A Ti-on-Nb substitution (TiNb) in lanthanum niobate (I4_1/a, no. 88) was studied in HSE06 hybrid DFT, where its charge-state transition level (+2/+1) referenced to the VBM equals 0.67 eV, its charge-state transition level (+2/+1) under the CBM equals 5.11 eV, its charge-state transition level (+1/-1) referenced to the VBM equals 1.27 eV and its charge-state transition level (+1/-1) under the CBM equals 4.50 eV.
Br vacancy in NdBi2O4Br (P4/mmm) was studied in r²SCAN with HSE06 band edges (remark: 4f levels left out), where its charge-state transition level (+1/0) referenced to the VBM equals 2.13 eV and its donor ionization energy (+1/0) equals 0.01 eV.